Task: estimate the r2SCAN+rVV10 result for CeHf2N4(001) (Pnma, no. 62).
Answer: ionization potential 4.48 eV

Task: estimate the r2SCAN (on a learned potential's structures, which DFT didn't relax again where its forces were small, with any size correction from that potential's own relaxations) result for witherite (BaCO3) (Pnma).
Answer: migration barrier for interstitial Cu along the easiest path 0.581 eV

Task: estimate the r²SCAN result for Y2W2O9 (P2_1/c, no. 14).
Answer: volume 12.1 Å³/atom

Q: What does r²SCAN give for Ti3TaC4 (Pm-3m, no. 221)?
A: The density is 7.44 g/cm³, the energy above competing phases is 0 meV/atom, the cohesive energy is 7.51 eV/atom and the states at Fermi level is 0.21 per eV per atom.

Task: estimate the RPBE result for the (31-1) surface of Sc3S4 (C2/m).
Answer: adsorption energy of CO by RPBE -0.44 eV

Task: estimate the the study of doping limits (r2SCAN+rVV10, against HSE06's band edges) result for Ga2SnTe (I-42d, no. 122).
Answer: p-type doping limit above the valence-band top -0.16 eV and n-type doping limit below the conduction-band bottom 0.17 eV

Q: What does r2SCAN+rVV10 give for Zr10Sn3Sb3 (P-62m, no. 189)?
A: The density is 7.57 g/cm³, the cohesive energy is 5.65 eV/atom and the states at Fermi level is 0.608 per eV per atom.

Task: estimate the HSE06 result for Ba3Ge2S7 (P2_1/c, no. 14).
Answer: theoretical band gap 3.52 eV

Task: estimate the r²SCAN result for V2Ru (I4/mmm, no. 139).
Answer: elongation of the equilibrium shape 1, flatness of the equilibrium shape 1, mean surface energy of the equilibrium shape 3.12 J/m², formation energy of a 5 nm particle -0.056 eV per atom and sphericity of the equilibrium shape 0.97

Q: What does r2SCAN+D4 give for BiSbS3(100) (Pnma, no. 62)?
A: The ionization potential is 5.60 eV.

Task: estimate the r²SCAN result for Zr7TaN8 (Fm-3m).
Answer: density 8.16 g/cm³, energy above competing phases 59 meV/atom, cohesive energy 7.20 eV/atom and states at Fermi level 0.35 per eV per atom

Q: What does r²SCAN give for IrSi64(02-21) (R-3m, no. 166)?
A: The work function is 4.62 eV.